First-principles data

[PBE] Cr3P [I-42m], -3% biaxial strain in the (110) plane, other dimensions held: ⟨dNN⟩ = 2.253 Å, shortest bond length from Cr to its first coordination sphere = 2.206 Å, longest Cr–neighbour distance in the first coordination sphere = 2.917 Å
[PBEsol] ordered Hf0.5Ti0.5VN2 [P2/m], +3% biaxial strain parallel to (001), zero out-of-plane strain: ⟨dNN⟩ = 2.134 Å, shortest bond length from V to its first coordination sphere = 2.111 Å, longest V–neighbour distance in the first coordination sphere = 2.150 Å
[r2SCAN] WP2 [C2/m], +3% shear strain between [010] and [001]: ⟨dNN⟩ = 2.384 Å, shortest bond length from P to its first coordination sphere = 2.189 Å, longest P–neighbour distance in the first coordination sphere = 2.766 Å
[PBEsol] Mn2La2O7 [Fd-3m], with the lattice vectors of Y2Mn2O7: ⟨dNN⟩ = 1.947 Å, average distance from the La site to its 2 nearest neighbors = 2.132 Å
[PBEsol] ordered In0.25Ga0.75As0.75Sb0.25 [Amm2], [010], [100] shear strain component = +3%: ⟨dNN⟩ = 2.501 Å, shortest bond length from Ga to its first coordination sphere = 2.461 Å, longest Ga–neighbour distance in the first coordination sphere = 2.639 Å
[PBE] ordered Sn0.75Ge0.25 [P3m1], with the lattice vectors of Sn3Si: ⟨dNN⟩ = 2.709 Å, average distance from the Ge site to its 4 nearest neighbors = 2.700 Å
[PBE+D3(BJ)] ordered In0.5Ga0.5Se0.75Te0.25 [Cm], +3% biaxial strain parallel to (100), zero out-of-plane strain: ⟨dNN⟩ = 2.585 Å, shortest bond length from Se to its first coordination sphere = 2.501 Å, longest Se–neighbour distance in the first coordination sphere = 2.723 Å
[PBE+D3(BJ)] Mo4S3 [R-3m], with the lattice vectors of Mo4Se3: ⟨dNN⟩ = 2.436 Å, mean distance between the S site and its first-shell neighbors = 2.503 Å
[PBEsol] Ni3Co3FeMn [P4mm], +2.25% biaxial strain parallel to (001), zero out-of-plane strain: ⟨dNN⟩ = 2.471 Å, shortest bond length from Co to its first coordination sphere = 2.446 Å, longest Co–neighbour distance in the first coordination sphere = 2.519 Å
[PBE] ReWO6, 2D form: ⟨dNN⟩ = 1.820 Å, vertical distance between the top and bottom atoms = 6.375 Å, lattice parameter a = 3.759 Å, b = 3.793 Å, average distance from the Re site to its 5 nearest neighbors = 1.878 Å
[rev-vdW-DF2] ordered LiCl0.5I0.5 [Amm2], with the lattice vectors of In2ClI: ⟨dNN⟩ = 2.476 Å, mean distance between the Li site and its first-shell neighbors = 3.404 Å
[r2SCAN] ordered Hf0.8Ti0.2B [Immm], with the lattice vectors of Hf4TiC5: ⟨dNN⟩ = 2.265 Å, average distance from the B site to its 6 nearest neighbors = 2.292 Å
[PBEsol] CoRu [R-3m], [11-20], [1-100] shear strain component = +5.4% (remark: not the ground state): ⟨dNN⟩ = 2.521 Å, shortest bond length from Ru to its first coordination sphere = 2.521 Å, longest Ru–neighbour distance in the first coordination sphere = 2.641 Å
[PBEsol] ZnPbCl6, sheet: ⟨dNN⟩ = 2.463 Å, vertical distance between the top and bottom atoms = 2.877 Å, lattice parameter a = 6.342 Å, average distance from the Pb site to its 6 nearest neighbors = 2.548 Å
[PBEsol] FePdLaGe2 [F222], -2.4% biaxial strain parallel to (001), zero out-of-plane strain: ⟨dNN⟩ = 2.576 Å, shortest bond length from Ge to its first coordination sphere = 2.423 Å, longest Ge–neighbour distance in the first coordination sphere = 2.556 Å
[PBEsol] CoAl [P-6m2], with the lattice vectors of TiCo: ⟨dNN⟩ = 2.486 Å, average distance from the Al site to its 6 nearest neighbors = 2.486 Å
[PBE] ScSb [Fm-3m], on the lattice of ScBi: ⟨dNN⟩ = 3.014 Å, average distance from the Sb site to its 6 nearest neighbors = 3.014 Å
[PBE] GaZn4Ni5 [P4/m], -3.6% axial strain along [001] at fixed cross-section: ⟨dNN⟩ = 2.467 Å, shortest bond length from Ni to its first coordination sphere = 2.454 Å, longest Ni–neighbour distance in the first coordination sphere = 3.038 Å
[PBEsol] NiCo4Si10 [I4/mmm], -3% biaxial strain parallel to (110), zero out-of-plane strain: ⟨dNN⟩ = 2.248 Å, shortest bond length from Co to its first coordination sphere = 2.235 Å, longest Co–neighbour distance in the first coordination sphere = 2.270 Å
[PBE] ZnBa3P2O [P4/mmm] (remark: doubtful): ⟨dNN⟩ = 2.497 Å
[PBE] Sr2YInTe5 [P21], on the lattice of Ba2YInTe5: ⟨dNN⟩ = 3.045 Å, average distance from the Sr site to its 8 nearest neighbors = 3.637 Å
[r2SCAN] IrO2 [P42/mnm], +2% uniaxial strain along [001], other dimensions held: ⟨dNN⟩ = 1.968 Å, shortest bond length from Ir to its first coordination sphere = 1.968 Å, longest Ir–neighbour distance in the first coordination sphere = 2.013 Å
[PBEsol] MgPb2SSe2 [Immm], +3% biaxial strain parallel to (010), zero out-of-plane strain: ⟨dNN⟩ = 2.864 Å, shortest bond length from Se to its first coordination sphere = 2.800 Å, longest Se–neighbour distance in the first coordination sphere = 3.248 Å
[PBEsol] cadmium hafnate [C2/m] (remark: doubtful): ⟨dNN⟩ = 2.065 Å, lattice parameter a = 12.01 Å, average distance from the Hf site to its 6 nearest neighbors = 2.109 Å